Relaxed structures from a DFT study of F on C's site at the C core of the Lomer edge dislocation in SiC (F-43m)

They can include metastable forms and reference structures, such as a clean host or a free molecule. Learned potentials proposed many of the starting structures, and made any amorphous part.

The defect in the dipole's cell (C279FSi280, charge +1), relaxed in r2SCAN:
560
Lattice="15.3561 -15.482 -1.5404 15.3562 15.482 1.5401 0 0 12.3218" pbc="T T T"
Si 15.349 -13.806 -0.001
C 16.988 -12.72 -0.002
C 13.945 -12.641 -0.001
Si 15.747 -9.398 -0.002
Si 18.824 -9.446 -0.003
Si 12.737 -9.322 -0.002
Si 9.727 -9.215 -0.001
C 20.422 -8.358 -0.004
C 14.273 -8.27 -0.002
C 17.308 -8.309 -0.003
C 8.186 -8.205 -0.001
C 11.267 -8.216 -0.001
Si 6.65 -5.168 -0.002
Si 9.721 -5.168 -0.002
Si 12.723 -5.078 -0.002
Si 15.71 -4.997 -0.003
Si 18.781 -4.966 -0.006
Si 21.9 -4.92 -0.018
Si 25.092 -4.854 0.019
C 8.186 -4.181 -0.002
C 5.182 -4.063 -0.001
C 11.189 -4.063 -0.002
C 14.148 -3.911 -0.001
C 17.186 -3.867 -0.002
C 20.284 -3.809 -0.004
C 23.45 -3.721 -0.001
C 26.738 -3.729 0.021
Si 7.042 -1.042 -0.002
Si 9.337 -1.041 -0.002
Si 4.196 -0.676 -0.002
Si 12.188 -0.677 -0.002
Si 1.163 -0.576 -0.003
Si 15.231 -0.583 -0.002
Si 18.323 -0.519 -0.003
Si 28.814 -0.488 -0.014
Si 21.503 -0.386 0
C 15.109 -14.89 1.542
Si 14.089 -11.555 1.542
Si 17.134 -11.628 1.54
C 18.763 -10.561 1.539
C 15.672 -10.489 1.54
C 12.682 -10.378 1.539
Si 8.185 -7.191 1.539
Si 11.266 -7.194 1.539
Si 14.277 -7.202 1.539
Si 17.309 -7.201 1.539
Si 20.41 -7.217 1.539
Si 23.528 -7.205 1.539
C 6.64 -6.183 1.539
C 9.73 -6.184 1.539
C 12.769 -6.125 1.539
C 15.773 -6.089 1.539
C 18.844 -6.085 1.539
C 21.955 -6.05 1.539
Si 8.188 -3.178 1.539
Si 5.26 -3.021 1.539
Si 11.116 -3.021 1.539
Si 14.016 -2.825 1.539
Si 17.039 -2.766 1.539
Si 20.109 -2.69 1.539
Si 23.109 -2.696 1.539
Si 26.985 -2.548 1.538
C 6.776 -2.05 1.539
C 9.6 -2.05 1.539
C 3.948 -1.757 1.539
C 12.431 -1.759 1.539
C 15.431 -1.671 1.539
C 18.483 -1.616 1.539
C 28.641 -1.567 1.539
C 21.574 -1.529 1.539
F 24.207 -1.509 1.542
Si 6.248 1.438 1.539
Si 10.137 1.437 1.539
Si 3.069 1.603 1.539
Si 13.319 1.6 1.539
Si 16.407 1.662 1.539
Si 19.431 1.75 1.539
Si 27.698 1.792 1.539
Si 22.269 2.055 1.539
Si 24.85 2.087 1.539
C 8.189 2.413 1.538
C 4.791 2.659 1.539
C 11.59 2.66 1.539
C 14.756 2.759 1.539
C 17.812 2.823 1.539
C 20.712 3.023 1.539
C 26.402 3.044 1.539
C 23.549 3.304 1.539
Si 6.618 5.948 1.538
Si 9.75 5.953 1.539
Si 12.9 6.047 1.539
Si 15.982 6.085 1.539
Si 18.995 6.154 1.539
Si 22.002 6.264 1.539
C 8.182 7.119 1.539
C 11.294 7.143 1.54
C 14.415 7.184 1.54
C 17.456 7.212 1.539
C 20.462 7.265 1.539
Si 19.002 10.405 1.538
Si 16.009 10.493 1.538
C 14.53 11.632 1.542
C 17.576 11.575 1.539
Si 12.914 10.557 1.551
Si 15.342 -13.808 3.086
C 16.984 -12.721 3.081
C 13.941 -12.641 3.086
Si 15.746 -9.398 3.081
Si 18.823 -9.446 3.081
Si 12.736 -9.323 3.081
Si 9.726 -9.216 3.079
C 20.422 -8.358 3.082
C 14.272 -8.27 3.08
C 17.307 -8.309 3.081
C 8.185 -8.206 3.079
C 11.266 -8.216 3.08
Si 6.65 -5.168 3.08
Si 9.721 -5.168 3.08
Si 12.723 -5.078 3.08
Si 15.71 -4.997 3.08
Si 18.781 -4.966 3.084
Si 21.9 -4.921 3.096
Si 25.092 -4.854 3.058
C 8.186 -4.181 3.079
C 5.182 -4.063 3.079
C 11.189 -4.063 3.079
C 14.148 -3.911 3.079
C 17.186 -3.867 3.08
C 20.284 -3.809 3.082
C 23.449 -3.721 3.078
C 26.738 -3.729 3.056
Si 7.042 -1.042 3.079
Si 9.337 -1.041 3.079
Si 4.196 -0.676 3.08
Si 12.188 -0.677 3.079
Si 1.163 -0.575 3.081
Si 15.231 -0.583 3.08
Si 18.323 -0.519 3.081
Si 28.814 -0.488 3.091
Si 21.503 -0.386 3.078
Si 25.719 -0.271 3.14
C 5.909 0.38 3.079
C 10.473 0.379 3.079
C 2.821 0.521 3.08
C 13.566 0.517 3.079
C 16.648 0.575 3.08
C 19.745 0.661 3.079
C 27.41 0.714 3.094
C 22.747 1.013 3.067
C 24.397 1.032 3.051
Si 8.188 3.582 3.079
Si 4.913 3.764 3.08
Si 11.464 3.766 3.079
Si 14.603 3.852 3.079
Si 17.654 3.913 3.079
Si 20.612 4.084 3.077
Si 26.485 4.1 3.081
Si 23.545 4.276 3.076
C 6.597 4.788 3.079
C 9.777 4.792 3.079
C 12.967 4.928 3.079
C 16.064 4.992 3.079
C 19.057 5.095 3.078
C 22.015 5.255 3.078
C 25.074 5.258 3.078
Si 11.29 8.291 3.079
Si 14.406 8.296 3.079
Si 17.447 8.282 3.079
Si 20.46 8.287 3.079
C 12.86 9.424 3.079
C 15.947 9.401 3.079
C 18.956 9.358 3.079
C 9.728 9.462 3.079
Si 14.699 12.731 3.079
Si 17.718 12.66 3.079
C 16.309 13.822 3.079
C 15.082 -14.901 4.62
Si 14.085 -11.557 4.625
Si 17.131 -11.629 4.622
C 18.762 -10.561 4.621
C 15.67 -10.489 4.622
C 12.679 -10.379 4.62
Si 8.185 -7.192 4.62
Si 11.266 -7.194 4.62
Si 14.279 -7.201 4.62
Si 17.312 -7.2 4.622
Si 20.416 -7.215 4.626
Si 23.536 -7.2 4.617
C 6.641 -6.184 4.62
C 9.73 -6.184 4.62
C 12.77 -6.125 4.62
C 15.776 -6.089 4.621
C 18.849 -6.085 4.623
C 21.963 -6.049 4.63
Si 8.187 -3.177 4.62
Si 5.255 -3.02 4.62
Si 11.12 -3.02 4.62
Si 14.029 -2.825 4.619
Si 17.075 -2.764 4.619
Si 20.223 -2.679 4.619
Si 26.855 -2.655 4.619
Si 23.499 -2.535 4.601
C 6.773 -2.05 4.619
C 9.602 -2.05 4.62
C 3.938 -1.758 4.619
C 12.438 -1.759 4.619
C 15.451 -1.672 4.619
C 18.539 -1.616 4.619
C 28.554 -1.598 4.616
C 21.745 -1.491 4.617
C 25.349 -1.474 4.583
Si 6.245 1.438 4.62
Si 10.137 1.437 4.62
Si 3.065 1.602 4.621
Si 13.32 1.6 4.62
Si 16.407 1.661 4.62
Si 19.431 1.749 4.619
Si 27.69 1.785 4.641
Si 22.263 2.055 4.611
Si 24.85 2.074 4.623
C 8.189 2.413 4.62
C 4.789 2.658 4.62
C 11.591 2.66 4.619
C 14.756 2.759 4.62
C 17.811 2.824 4.619
C 20.709 3.025 4.614
C 26.398 3.042 4.619
C 23.55 3.296 4.608
Si 6.618 5.948 4.62
Si 9.75 5.953 4.619
Si 12.9 6.047 4.619
Si 15.982 6.085 4.619
Si 18.995 6.153 4.618
Si 22.002 6.263 4.618
C 8.182 7.119 4.619
C 11.294 7.143 4.618
C 14.415 7.184 4.618
C 17.456 7.212 4.619
C 20.462 7.264 4.619
Si 19.002 10.404 4.62
Si 16.009 10.492 4.62
Si 12.913 10.557 4.607
C 14.53 11.632 4.616
C 17.576 11.575 4.619
C 9.735 9.474 6.148
Si 15.328 -13.816 6.16
C 13.925 -12.651 6.16
C 16.977 -12.724 6.16
Si 15.748 -9.396 6.161
Si 18.825 -9.445 6.162
Si 12.735 -9.322 6.16
Si 9.725 -9.218 6.16
C 20.426 -8.356 6.163
C 14.273 -8.27 6.16
C 17.31 -8.308 6.161
C 8.185 -8.207 6.16
C 11.265 -8.217 6.16
Si 6.65 -5.167 6.16
Si 9.723 -5.167 6.16
Si 12.728 -5.077 6.16
Si 15.721 -4.994 6.16
Si 18.805 -4.955 6.16
Si 21.952 -4.879 6.159
Si 25.121 -4.864 6.155
C 8.186 -4.181 6.16
C 5.181 -4.063 6.16
C 11.192 -4.063 6.16
C 14.156 -3.91 6.16
C 17.203 -3.865 6.16
C 20.324 -3.795 6.16
C 26.755 -3.779 6.156
C 23.54 -3.679 6.151
Si 7.04 -1.041 6.16
Si 9.337 -1.04 6.16
Si 4.187 -0.677 6.16
Si 12.192 -0.678 6.16
Si 1.141 -0.58 6.16
Si 15.239 -0.584 6.16
Si 18.341 -0.52 6.16
Si 28.755 -0.509 6.162
Si 21.536 -0.373 6.16
Si 25.558 -0.356 6.158
C 5.904 0.379 6.16
C 10.475 0.379 6.16
C 2.81 0.517 6.16
C 13.57 0.516 6.16
C 16.656 0.574 6.16
C 19.754 0.663 6.159
C 27.344 0.678 6.159
C 22.727 1.051 6.158
C 24.365 1.056 6.156
Si 8.189 3.582 6.16
Si 4.912 3.764 6.161
Si 11.465 3.766 6.159
Si 14.603 3.853 6.16
Si 17.654 3.913 6.159
Si 20.61 4.083 6.156
Si 26.481 4.097 6.162
Si 23.545 4.269 6.155
C 6.598 4.788 6.16
C 9.777 4.792 6.159
C 12.967 4.929 6.159
C 16.064 4.992 6.159
C 19.056 5.095 6.158
C 22.016 5.251 6.156
C 25.071 5.256 6.158
Si 11.291 8.296 6.154
Si 14.405 8.298 6.155
Si 17.447 8.281 6.16
Si 20.461 8.286 6.16
C 12.86 9.428 6.151
C 15.947 9.4 6.159
C 18.957 9.357 6.16
Si 14.656 12.729 6.161
Si 17.703 12.66 6.16
C 16.283 13.817 6.159
C 15.082 -14.901 7.7
Si 14.085 -11.557 7.695
Si 17.131 -11.63 7.698
C 18.762 -10.562 7.699
C 15.67 -10.489 7.698
C 12.679 -10.379 7.699
Si 8.185 -7.192 7.7
Si 11.268 -7.193 7.7
Si 14.282 -7.2 7.7
Si 17.318 -7.196 7.7
Si 20.428 -7.204 7.7
Si 23.543 -7.197 7.699
C 6.641 -6.184 7.7
C 9.731 -6.184 7.7
C 12.772 -6.125 7.7
C 15.781 -6.087 7.7
C 18.859 -6.078 7.7
C 21.984 -6.029 7.7
Si 8.187 -3.177 7.7
Si 5.254 -3.02 7.7
Si 11.121 -3.02 7.7
Si 14.033 -2.825 7.7
Si 17.083 -2.763 7.7
Si 20.24 -2.671 7.7
Si 26.845 -2.662 7.699
Si 23.534 -2.531 7.7
C 6.773 -2.05 7.7
C 9.602 -2.05 7.7
C 3.936 -1.758 7.7
C 12.44 -1.76 7.7
C 15.456 -1.673 7.7
C 18.548 -1.617 7.7
C 28.541 -1.606 7.7
C 21.76 -1.486 7.7
C 25.326 -1.48 7.7
Si 6.242 1.437 7.7
Si 10.138 1.437 7.7
Si 3.059 1.6 7.7
Si 13.321 1.599 7.7
Si 16.409 1.66 7.7
Si 19.431 1.75 7.7
Si 27.663 1.763 7.7
Si 22.254 2.071 7.7
Si 24.836 2.077 7.7
C 8.189 2.414 7.7
C 4.787 2.657 7.7
C 11.591 2.66 7.7
C 14.757 2.759 7.7
C 17.811 2.825 7.7
C 20.701 3.033 7.7
C 26.389 3.041 7.7
C 23.544 3.306 7.7
Si 6.622 5.95 7.7
Si 9.752 5.955 7.699
Si 12.9 6.049 7.698
Si 15.982 6.086 7.699
Si 18.996 6.152 7.7
Si 22.004 6.258 7.7
C 8.187 7.122 7.699
C 11.296 7.146 7.697
C 14.415 7.186 7.697
C 17.457 7.211 7.7
C 20.464 7.261 7.7
Si 19.001 10.405 7.7
Si 12.917 10.543 7.699
Si 16.007 10.493 7.7
C 14.525 11.627 7.699
C 17.574 11.574 7.7
Si 15.342 -13.809 9.234
C 16.984 -12.721 9.238
C 13.941 -12.642 9.233
Si 15.748 -9.398 9.238
Si 18.826 -9.445 9.237
Si 12.737 -9.322 9.238
Si 9.727 -9.216 9.24
C 20.426 -8.356 9.236
C 14.274 -8.27 9.239
C 17.31 -8.309 9.238
C 8.186 -8.206 9.24
C 11.267 -8.216 9.24
Si 6.65 -5.167 9.24
Si 9.723 -5.167 9.24
Si 12.728 -5.077 9.24
Si 15.721 -4.994 9.24
Si 18.805 -4.955 9.239
Si 21.952 -4.879 9.24
Si 25.121 -4.864 9.244
C 8.186 -4.181 9.24
C 5.181 -4.063 9.24
C 11.192 -4.063 9.24
C 14.156 -3.91 9.24
C 17.203 -3.865 9.24
C 20.324 -3.796 9.239
C 26.755 -3.779 9.243
C 23.539 -3.679 9.248
Si 7.04 -1.041 9.24
Si 9.337 -1.04 9.24
Si 4.187 -0.677 9.24
Si 12.192 -0.678 9.24
Si 1.141 -0.58 9.239
Si 15.239 -0.584 9.24
Si 18.341 -0.52 9.239
Si 28.755 -0.509 9.237
Si 21.536 -0.373 9.239
Si 25.558 -0.356 9.241
C 5.904 0.379 9.24
C 10.475 0.379 9.24
C 2.81 0.517 9.24
C 13.57 0.516 9.24
C 16.656 0.574 9.24
C 19.754 0.663 9.24
C 27.344 0.678 9.24
C 22.727 1.05 9.242
C 24.365 1.056 9.243
Si 8.19 3.583 9.239
Si 4.913 3.764 9.239
Si 11.465 3.767 9.24
Si 14.602 3.854 9.24
Si 17.653 3.914 9.24
Si 20.61 4.083 9.243
Si 26.482 4.097 9.238
Si 23.545 4.269 9.244
C 6.6 4.789 9.24
C 9.778 4.794 9.24
C 12.967 4.931 9.24
C 16.063 4.994 9.24
C 19.056 5.095 9.242
C 22.016 5.251 9.244
C 25.072 5.256 9.242
Si 11.296 8.291 9.24
Si 14.408 8.294 9.24
Si 17.448 8.281 9.24
Si 20.461 8.286 9.24
C 12.867 9.418 9.24
C 15.948 9.4 9.24
C 18.957 9.358 9.24
C 9.741 9.464 9.24
Si 14.649 12.727 9.24
Si 17.7 12.66 9.24
C 16.277 13.814 9.24
C 15.109 -14.89 10.777
Si 14.089 -11.555 10.776
Si 17.134 -11.628 10.778
C 18.764 -10.561 10.778
C 15.672 -10.489 10.779
C 12.682 -10.379 10.779
Si 8.185 -7.191 10.78
Si 11.267 -7.193 10.78
Si 14.279 -7.202 10.779
Si 17.312 -7.2 10.777
Si 20.416 -7.215 10.774
Si 23.536 -7.2 10.782
C 6.641 -6.183 10.78
C 9.73 -6.184 10.78
C 12.77 -6.125 10.78
C 15.776 -6.089 10.779
C 18.849 -6.085 10.776
C 21.963 -6.049 10.769
Si 8.188 -3.177 10.78
Si 5.255 -3.02 10.78
Si 11.12 -3.02 10.78
Si 14.029 -2.825 10.78
Si 17.075 -2.764 10.78
Si 20.223 -2.679 10.78
Si 26.855 -2.655 10.78
Si 23.5 -2.535 10.798
C 6.773 -2.05 10.78
C 9.602 -2.05 10.78
C 3.938 -1.758 10.781
C 12.438 -1.759 10.78
C 15.451 -1.672 10.78
C 18.539 -1.616 10.781
C 28.554 -1.598 10.783
C 21.745 -1.491 10.783
C 25.349 -1.474 10.816
Si 6.246 1.438 10.779
Si 10.138 1.438 10.78
Si 3.066 1.602 10.779
Si 13.32 1.6 10.779
Si 16.407 1.661 10.779
Si 19.43 1.749 10.78
Si 27.69 1.785 10.758
Si 22.263 2.054 10.789
Si 24.85 2.073 10.776
C 8.19 2.414 10.779
C 4.79 2.658 10.779
C 11.591 2.66 10.78
C 14.756 2.76 10.78
C 17.811 2.824 10.78
C 20.709 3.025 10.786
C 26.398 3.042 10.78
C 23.55 3.296 10.792
Si 6.622 5.95 10.779
Si 9.752 5.955 10.781
Si 12.9 6.048 10.781
Si 15.982 6.086 10.781
Si 18.995 6.153 10.781
Si 22.002 6.263 10.781
C 8.187 7.122 10.78
C 11.296 7.146 10.783
C 14.415 7.186 10.782
C 17.457 7.212 10.781
C 20.462 7.264 10.78
Si 19.001 10.405 10.78
Si 12.917 10.543 10.781
Si 16.007 10.493 10.78
C 14.525 11.627 10.781
C 17.574 11.575 10.78
Si 25.719 -0.272 12.26
C 5.909 0.38 12.32
C 10.473 0.379 12.32
C 2.821 0.52 12.32
C 13.566 0.517 12.32
C 16.648 0.575 12.32
C 19.745 0.661 12.321
C 27.41 0.713 12.305
C 22.747 1.013 12.333
C 24.398 1.032 12.349
Si 8.189 3.582 12.32
Si 4.914 3.764 12.319
Si 11.465 3.766 12.32
Si 14.603 3.853 12.32
Si 17.654 3.913 12.321
Si 20.612 4.084 12.322
Si 26.485 4.1 12.319
Si 23.545 4.276 12.324
C 6.599 4.789 12.319
C 9.778 4.792 12.32
C 12.967 4.929 12.321
C 16.064 4.992 12.321
C 19.057 5.095 12.322
C 22.015 5.255 12.321
C 25.075 5.258 12.321
Si 11.291 8.295 12.326
Si 14.405 8.298 12.324
Si 17.447 8.282 12.321
Si 20.46 8.287 12.32
C 12.86 9.428 12.328
C 15.947 9.401 12.321
C 18.956 9.358 12.32
C 9.735 9.474 12.331
Si 14.656 12.728 12.319
Si 17.703 12.66 12.32
C 16.283 13.817 12.321
